DFT results

r2SCAN+rVV10 predicts that the copper (111) surface with a quarter of its top-layer atoms replaced by silicon (remark: the added element's arrangement is assumed) has a work function φ of 4.91 eV.